Calculated properties

Compound & Symmetry & Case & Theory & Remark & Result \\
\hline
monoclinic HfO2 & P21/c & F on O's site, on the O site with 3 Hf neighbours at a mean 2.08 Å, net spin 0 μB at charge +1 and 1 μB at charge 0 & HISS & from an extrapolated curve; such values missed their lab check & relaxation energy in charge state 0, from the equilibrium geometry of charge state +1 0.89 eV; S (q = 0, from the q = +1 geometry) 23 \\
alpha-quartz SiO2 & P3221 & interstitial H, net spin 1 μB at charge 0 and 0 μB at charge -1 & HISS & one charge is never the lowest (negative U); such values missed their lab check & relaxation energy in charge state 0, from the equilibrium geometry of charge state -1 2.88 eV; relaxation energy in charge state -1, from the equilibrium geometry of charge state 0 2.79 eV \\
β-Si3N4 & P63/m & Al on Si's site, net spin 1 μB at charge 0 and 0 μB at charge -1 & HISS & such values missed their lab check & relaxation energy in charge state 0, from the equilibrium geometry of charge state -1 0.90 eV; S (q = 0, from the q = -1 geometry) 12; effective vibrational quantum ħΩ at charge 0 along the generalized coordinate Q between charge states 0 and -1 65 meV; relaxation energy in charge state -1, from the equilibrium geometry of charge state 0 1.07 eV; S (q = -1, from the q = 0 geometry) 13; effective vibrational quantum ħΩ at charge -1 along the generalized coordinate Q between charge states 0 and -1 75 meV \\
indium gallium zinc oxide (InGaZnO$_4$) & P2/m & Mg$_{Zn}$-v$_{O}$ complex, ordered cation arrangement, O site bonded to 3 In and 1 Zn at 2.12 Å on average, net magnetization 0 μB (q = +2), 1 μB (q = +1) & HISS & one charge is never the lowest (negative U); the pair isn't bound at some charges; from an extrapolated curve; such values missed their lab check & relaxation energy in charge state +1, from the equilibrium geometry of charge state +2 0.98 eV; S (q = +1, from the q = +2 geometry) 38 \\
diamond cubic Si & Fd-3m & Sb on Si's site next to interstitial Cl, net spin 0 μB at charge +2 and 1 μB at charge +1 & r2SCAN meta-GGA & one charge is never the lowest (negative U); the pair isn't bound at some charges; from an extrapolated curve; such values missed their lab check & relaxation energy in charge state +1, from the equilibrium geometry of charge state +2 0.08 eV; S (q = +1, from the q = +2 geometry) 5.6 \\
zinc-blende carborundum & - & Ni$_{Si}$, net spin moment: 1 μB for charge +1, 2 μB for charge 0 & DD-r2SCAN & such values missed their lab check & relaxation energy in charge state +1, from the equilibrium geometry of charge state 0 0.26 eV; S (q = +1, from the q = 0 geometry) 4.2; effective vibrational quantum ħΩ at charge +1 along the generalized coordinate Q between charge states +1 and 0 52 meV; relaxation energy in charge state 0, from the equilibrium geometry of charge state +1 0.29 eV; S (q = 0, from the q = +1 geometry) 4.4; effective vibrational quantum ħΩ at charge 0 along the generalized coordinate Q between charge states +1 and 0 57 meV \\
α-gallium(III) nitride & - & Sc$_{Ga}$-v$_{Ga}$ complex, net spin moment: 1 μB for charge -2, 0 μB for charge -3 & HSE06 hybrid DFT & such values missed their lab check & relaxation energy in charge state -2, from the equilibrium geometry of charge state -3 0.56 eV; S (q = -2, from the q = -3 geometry) 13; effective vibrational quantum ħΩ at charge -2 along the generalized coordinate Q between charge states -2 and -3 36 meV; relaxation energy in charge state -3, from the equilibrium geometry of charge state -2 0.65 eV; S (q = -3, from the q = -2 geometry) 14; effective vibrational quantum ħΩ at charge -3 along the generalized coordinate Q between charge states -2 and -3 40 meV \\
wurtzite aluminium nitride & P6$_3$mc & v$_{Al}$, net spin moment: 3 μB for charge 0, 2 μB for charge -1 & DD-r2SCAN & such values missed their lab check & relaxation energy in charge state 0, from the equilibrium geometry of charge state -1 0.71 eV; S (q = 0, from the q = -1 geometry) 11; effective vibrational quantum ħΩ at charge 0 along the generalized coordinate Q between charge states 0 and -1 57 meV; relaxation energy in charge state -1, from the equilibrium geometry of charge state 0 0.71 eV; S (q = -1, from the q = 0 geometry) 10; effective vibrational quantum ħΩ at charge -1 along the generalized coordinate Q between charge states 0 and -1 60 meV \\
β-Ga2O3 & C2/m & interstitial N, net spin 1 μB at charge 0 and 0 μB at charge -1, in a metastable form at charge -1 & r2SCAN meta-GGA & a lower electronic state was found; such values missed their lab check & relaxation energy in charge state 0, from the equilibrium geometry of charge state -1 1.28 eV; S (q = 0, from the q = -1 geometry) 39; effective vibrational quantum ħΩ at charge 0 along the generalized coordinate Q between charge states 0 and -1 28 meV; relaxation energy in charge state -1, from the equilibrium geometry of charge state 0 1.20 eV; S (q = -1, from the q = 0 geometry) 31; effective vibrational quantum ħΩ at charge -1 along the generalized coordinate Q between charge states 0 and -1 33 meV \\
monoclinic zirconium oxide & P2$_1$/c & Os$_{Zr}$, net spin moment: 2 μB for charge 0, 1 μB for charge -1 & r2SCAN meta-GGA & such values missed their lab check & relaxation energy in charge state 0, from the equilibrium geometry of charge state -1 0.74 eV; S (q = 0, from the q = -1 geometry) 13; effective vibrational quantum ħΩ at charge 0 along the generalized coordinate Q between charge states 0 and -1 46 meV; relaxation energy in charge state -1, from the equilibrium geometry of charge state 0 0.73 eV; S (q = -1, from the q = 0 geometry) 13; effective vibrational quantum ħΩ at charge -1 along the generalized coordinate Q between charge states 0 and -1 44 meV \\
alpha-aluminium oxide & R-3c & Pd$_{Al}$, net spin moment: 1 μB for charge -2, 0 μB for charge -3 & r2SCAN meta-GGA & such values missed their lab check & relaxation energy in charge state -2, from the equilibrium geometry of charge state -3 1.55 eV; S (q = -2, from the q = -3 geometry) 64; effective vibrational quantum ħΩ at charge -2 along the generalized coordinate Q between charge states -2 and -3 19 meV; relaxation energy in charge state -3, from the equilibrium geometry of charge state -2 1.73 eV; S (q = -3, from the q = -2 geometry) 77; effective vibrational quantum ħΩ at charge -3 along the generalized coordinate Q between charge states -2 and -3 18 meV \\
bixbyite indium sesquioxide & - & Bi$_{In}$, In site with O coordination number 6 and average bond distance 2.19 Å, supercell moment 0 μB for charge +2, 1 μB for charge +1, metastable atomic arrangement for charge +2 & HISS & such values missed their lab check & relaxation energy in charge state +2, from the equilibrium geometry of charge state +1 1.17 eV; S (q = +2, from the q = +1 geometry) 20; effective vibrational quantum ħΩ at charge +2 along the generalized coordinate Q between charge states +2 and +1 56 meV; effective vibrational quantum ħΩ at charge +1 along the generalized coordinate Q between charge states +2 and +1 51 meV \\